First-principles data

Task: estimate the r2SCAN+rVV10 result for one Mo atom on free-standing monolayer 1H-MoTe2 with one Mo vacancy (at its adsorption site).
Answer: q_Bader(Mo) 0.65 e, Hirshfeld magnetic moment of Mo 2.65 μ_B, net spin moment 2 μ_B and r_min(Mo–Te) 2.57 angstrom

Task: estimate the LAK ΔSCF on r2SCAN geometries result for an O atom (neighbours Ga at 1.86 Å (which has 4 O), Ga at 1.90 Å (5 O), Ga at 1.90 Å (5 O); 2.41 Å from the defect) at interstitial H (charge -1; as H on metal; nearest metals Ga at 1.5 Å, Ga at 1.8 Å, Ga at 3.0 Å, Ga at 3.1 Å and Ga at 3.2 Å) in amorphous Ga-Zn oxide (Ga:Zn = 5:1) (remark: not checked against measurements; a learned potential made the glass; usually not the lowest form at this charge; without the cell's charged background, about 0.2 eV higher per unit of positive charge).
Answer: oxygen 1s core-level binding energy minus its mean value in the film without defects -0.61 eV

Q: What does PBE0-D3(BJ)//ωB97X-D3(BJ) give for the reaction BClI2(g) → BClI(g) + I(g) (remark: not checked against measurements)?
A: The energy required to break the bond at T = 0 K is 3.37 eV.

Task: estimate the LAK on r2SCAN geometries result for an O atom (bonded to 1 In, 1 Ga and 2 Zn; 3.53 Å from the defect) at an O vacancy holding one H (charge +1; as H on metal; the missing O was bonded to 1 In, 1 Ga and 1 Zn; nearest metals Ga at 2.0 Å, Zn at 2.0 Å, In at 2.5 Å, Zn at 3.2 Å and In at 3.4 Å) in InGaZnO4 with an amorphous structure (remark: such values missed their lab check; a learned potential made the glass).
Answer: C_Q (e²qQ/h) of ¹⁷O -2.03 MHz

Q: What does optB88-vdW//rev-vdW-DF2 give for the step SiCl* + H* → HCl* + Si* on the (0001) facet of Ru (remark: not checked against measurements)?
A: The surface reaction energy ΔE, each adsorbate in its own cell is 1.61 eV.

Q: What does HSE06 ΔSCF on r2SCAN+rVV10 geometries give for a surface Hf atom (bonded to 5 F, and to F of the adsorbate; 0.1 Å above the adsorbate-free surface's top heavy atom) beside reacted F2 (split into 2 × F (on Hf)) on fluorinated (-111) face of monoclinic-phase HfO2 carrying 18.3 fluorine atoms per square nanometer (at a coverage of 0.76/nm²) (remark: its lab check passed, but had no case like this; the surface is metastable, as it has a lower form; other products may be lower; less sure for a transition metal in a compound)?
A: The XPS chemical shift of Hf 4f7/2 from the substrate component is 2.19 eV.

Q: What does r²SCAN give for molybdenum disilicide (I4/mmm, tetragonal) (C11b crystal, compressed along [100], cell otherwise free to relax)?
A: The compressive Cauchy stress at a compressive strain of 0.8% is 3.13 GPa, the compressive Cauchy stress at a compressive strain of 2% is 7.91 GPa, the compressive Cauchy stress at a compressive strain of 4% is 16.2 GPa, the compressive Cauchy stress at a compressive strain of 6% is 25.1 GPa, the compressive Cauchy stress at a compressive strain of 8% is 34.3 GPa and the compressive Cauchy stress at a compressive strain of 10% is 42.7 GPa.

Q: What does binary-encounter-Bethe (BEB) theory on Hartree-Fock orbitals with an ωB97M-V threshold give for gaseous AlH(NH2)2 (name: diamidohydridoaluminium) (remark: not checked against measurements)?
A: The k_iz (Maxwellian, T_e = 2 eV) is 2.5e-16 m³/s, the k_iz (Maxwellian, T_e = 3 eV) is 1.9e-15 m³/s, the k_iz (Maxwellian, T_e = 5 eV) is 1.2e-14 m³/s and the k_iz (Maxwellian, T_e = 10 eV) is 6.1e-14 m³/s.

Task: estimate the RPBE result for Mo (Im-3m) (remark: not checked against measurements).
Answer: S_F, summed over both spins 49.3 Å⁻², ⟨v_F⟩ 8.93 ×10⁵ m/s and density of states at the Fermi level 0.601 states/(eV atom)

Q: What does rev-vdW-DF2//r2SCAN+rVV10 give for the removal of one surface atom as NH3(g) on OH/H2O-terminated GaN(0001) (3:1, one ligand on every top Ga) after HF adsorption at 5.7 nm⁻² (cell area 1.05 nm²) (remark: not checked against measurements; a rebuilt layer, which a real surface needn't reach; an upper bound; the polar slab has an unscreened field; the starting surface has a lower form)?
A: The lowest-energy removal cost among the sites examined, any ligands taken off the surface is 2.13 eV.

Q: What does r2SCAN ΔSCF on r2SCAN+rVV10 geometries give for a Si atom (in C3H7Cl2Si; bonded to C and 2 Cl, and to O of the surface) of the adsorbed product of the step O-H* + Si(nPr)Cl3 → O-Si(nPr)Cl2* + HCl on amorphous SiO2 with a surface OH density of 4.1 nm⁻² (at a coverage of 0.69/nm²) (remark: not checked against measurements; one small patch, and a learned potential made the glass; the surface is metastable, as it has a lower form; the product may have lower forms)?
A: The core-level Si 2p3/2 binding-energy shift (relative to Si bonded to C and 3 Cl in gaseous Si(nPr)Cl3) is -0.43 eV, the initial-state part of the Si 2p3/2 shift (relative to Si bonded to C and 3 Cl in gaseous Si(nPr)Cl3) is 0.04 eV and the final-state (screening) part of the Si 2p3/2 shift (relative to Si bonded to C and 3 Cl in gaseous Si(nPr)Cl3) is -0.47 eV.

Task: estimate the B3LYP-D4/C-PCM result for the third transition state for Ga–Sb bond cleavage in GaCl2(H2O)-SbH2 (GaSb cluster model) by HF in water (3 further explicit waters, etchant at 1 mol/L, a path on which the metal first binds the new group; at this point: Ga-Sb breaks).
Answer: d(Ga–Sb) for the bond to the leaving group 2.972 angstrom and unsigned wavenumber of the imaginary mode 61 cm⁻¹

Task: estimate the HSE06-D3(BJ)//r2SCAN+rVV10 result for the reaction AsH3(g) + CH3* → AsH2* + CH4(g) (exchange with a surface group; the molecule's H atom bonds to the surface group's C atom, and the rest of the molecule stays on the surface) at a surface Ga atom on otherwise clean GaAs(111)A-2×2 (neighbouring As site occupied by H, cell area 1.66 nm²) (remark: not checked against measurements).
Answer: activation barrier from the adsorbed state 1.02 eV, transition state energy with respect to the isolated reactants 0.36 eV and E_b,rev referenced to the adsorbed products 1.62 eV

Q: What does HSE give for interstitial H near the interface of amorphous HfO2 on amorphous In2O3 (0.5 Å into the amorphous HfO2 from interface 2, bonded to 1 O at charge +1, bonded to 2 In at charge -1, Fermi level at the VBM of amorphous In2O3, against H2 molecules) (remark: one site in one model; not checked against measurements)?
A: The ΔE_f, charge state 0 is 2.59 eV.

Q: What does r²SCAN give for Mo replacing Ti (MoTi) in PZT 50/50 (R3m, rhombohedral) (remark: the spin is unsure)?
A: The m_loc(Mo), q = -1, PAW-sphere projection is 2.31 μ_B.

Q: What does ωB97X-D3(BJ) give for gaseous Al(OiPr)3⁺ (doublet, cation of: triisopropoxoaluminium)?
A: The zero-point energy is 8.046 eV.

Task: estimate the r2SCAN-D4//ωB97X-D3(BJ) result for electron-impact polar dissociation of CoCl gas to Cl⁻ + Co⁺ (remark: not checked against measurements; the double hybrid and the other functionals disagree).
Answer: E_th (thermochemical, 0 K) 8.37 eV

Task: estimate the r2SCAN ΔSCF result for an O atom (neighbours Zn at 2.03 Å (which has 3 O), Zn at 2.03 Å (5 O), Zn at 2.05 Å (4 O), Zn at 2.10 Å (4 O), Zn at 2.23 Å (5 O); 2.54 Å from the defect) at interstitial H (charge -1; as H on metal; nearest metals Zn at 1.6 Å, Zn at 1.7 Å, Zn at 2.4 Å, Zn at 2.6 Å and Zn at 3.1 Å) in a-In-Zn-O (cation ratio In:Zn = 1:5) (remark: not checked against measurements; a learned potential made the glass; usually not the lowest form at this charge; without the cell's charged background, about 0.2 eV higher per unit of positive charge).
Answer: oxygen 1s core-level binding energy minus its mean value in the film without defects -0.48 eV

Q: What does ωB97M-V//ωB97X-D3(BJ) give for the gas-phase reaction HfFCl3⁻ → HfFCl2 + Cl⁻ (remark: not checked against measurements)?
A: The fragmentation energy at 0 K is 2.68 eV.

Task: estimate the RPBE//rev-vdW-DF2 result for CHCH2OH adsorbed on the Ir(111) surface (remark: the same calculation in rev-vdW-DF2 missed its lab check).
Answer: formation energy referenced to gas-phase CH4, H2O and H2 2.75 eV

Q: What does transition-state theory on r2SCAN+rVV10 give for Si2H6 adsorbed on bare Si(100), with buckled dimers (p(2×2)) (1.18 nm² cell, gas at 10 Pa)?
A: The log₁₀ of the equilibrium fractional surface coverage of the undissociated molecule at 250 °C, reactions excluded is -6.1.

Q: What does GGA-PBEsol give for O_i in an W(110)/a-Al2O3/W(110) stack (2.2 Å from the terminating plane of the electrode at interface 1, density per area 8.8×10¹³ cm⁻²) (remark: one site in one model; includes a wider rearrangement of the stack; not checked against measurements)?
A: The defect formation energy at the electrode Fermi level, referenced to O2 molecules is -4.58 eV.

Q: What does GGA-PBEsol give for W replacing Ta (WTa) in WC-type tantalum nitride (remark: not checked against measurements)?
A: The relaxation volume is -1.6 Å^3, the biaxial strain coefficient of the formation energy, (001) plane, tensile strain positive is 52 meV/% and the strain coefficient of the formation energy for uniaxial stress along [100], tension positive is 18 meV/%.

Q: What does r2SCAN+rVV10 give for orthorhombic Pca2_1 HfO2 with Y and Si on 12.5% and 6.25% of the cation sites and compensating V_O on 3.12% of the O sites (mechanically free, single Hf26Y4Si2O62 SQS, monodomain, long axis as 1, polarization as 3, sign of P taken from the fluorite reference) (remark: not checked against measurements; the polar phase is strongly distorted)?
A: The elastic modulus C44 is 68 GPa, the elastic modulus C55 is 53 GPa and the elastic modulus C66 is 90 GPa.

Q: What does r²SCAN give for a Ga interstitial (Ga_i) in beta-gallium oxide (q = +1)?
A: The Bader effective charge of an individual Ga atom at a distance of 0.0 Å from the defect center is 1.41 e, the q_Bader(O) averaged over 4 atoms 2.0 Å from the defect center is -1.30 e, the Bader effective charge of an individual Ga atom at a distance of 2.3 Å from the defect center is 1.29 e, the Bader effective charge of an individual Ga atom at a distance of 2.7 Å from the defect center is 1.88 e, the q_Bader(Ga) averaged over 2 atoms 2.9 Å from the defect center is 1.90 e and the Bader effective charge of an individual O atom at a distance of 3.1 Å from the defect center is -1.29 e.

Task: estimate the r2SCAN+rVV10 result for a shorted metal-ferroelectric-metal structure of Pca2_1 Hf0.5Zr0.5O2(001) with W(110) as top and bottom electrodes (8 cation planes thick, ordered alloy, bcc W strained to fit the film, abrupt single-domain model, polarization counted from cubic fluorite, with Ti in place of all the outermost cations at its top interface, polarized toward the top interface, planes counted from the interface that the polarization points away from) (remark: not checked against measurements).
Answer: PDOS of cation plane 1 at the Fermi level 0.10 per eV per cation, PDOS of cation plane 2 at the Fermi level 0.0057 per eV per cation, PDOS of cation plane 3 at the Fermi level 0.00028 per eV per cation, PDOS of cation plane 4 at the Fermi level 2.4e-05 per eV per cation, PDOS of cation plane 5 at the Fermi level 7.9e-05 per eV per cation and PDOS of cation plane 6 at the Fermi level 0.0010 per eV per cation

Q: What does RPBE//rev-vdW-DF2 give for the elementary step *WOF4 + *AlH3 → *AlH3F + *WOF3 on the W(110) surface (remark: this method puts whole depositions too far uphill)?
A: The surface reaction energy ΔE, each adsorbate in its own cell is -1.88 eV.

Task: estimate the PBEsol on HSE06 geometries result for N replacing O (NO) in bixbyite indium oxide (charge 0, spin 1/2, about C1 symmetry, nucleus: In with 5 O at 2.14 to 2.27 Å and 1 N at 2.18 Å, 2.18 Å from the atom with the most spin).
Answer: quadrupolar coupling constant C_Q of ¹¹⁵In -86.1 MHz and N↑ − N↓ in the atom's Voronoi cell -0.005 electrons

Q: What does a collision-limit estimate on r2SCAN-D4//PBE0-D3(BJ) give for the gas-phase reaction PMeCl2 → PCl2 + Me (remark: not checked against measurements)?
A: The log10 of the upper limit to the high-pressure-limit rate constant (s⁻¹) at 200 °C is -11.1, the log10 of the upper limit to the high-pressure-limit rate constant (s⁻¹) at 300 °C is -6.0 and the log10 of the upper limit to the high-pressure-limit rate constant (s⁻¹) at 400 °C is -2.4.

Q: What does scalar-relativistic LDA give for an isolated pair of neutral P and Cr atoms (lowest electronic state found, relative to the separate atoms) (remark: not checked against measurements)?
A: The interaction energy at a separation of 0.2 Å is 6969.9 eV, the interaction energy at a separation of 0.25 Å is 4460.9 eV, the interaction energy at a separation of 0.3 Å is 2953.8 eV, the interaction energy at a separation of 0.35 Å is 2000.7 eV, the interaction energy at a separation of 0.4 Å is 1403.1 eV and the interaction energy at a separation of 0.45 Å is 1015.7 eV.

Q: What does rev-vdW-DF2 give for an ordered monolayer of the phosphonic acid C12H27O3P (R-PO(OH)2 → RPO3* + H2, R = dodecyl) on clean Ta(110) (3.72 molecules/nm², 2 per cell) (remark: this kind of calculation missed its lab check; such tilts were far too large)?
A: The average tail tilt angle from the surface normal is 48 degrees.

Task: estimate the r2SCAN+rVV10 result for benzotriazole adsorbed on Si0.5Ge0.5(100)-(2×1), with one H on each dimer atom (coverage 0.82 per nm², intact) (remark: one random arrangement of the alloy).
Answer: net charge of the adsorbed species by Bader partitioning -0.01 e and vacuum energy level shift on adsorption -0.01 eV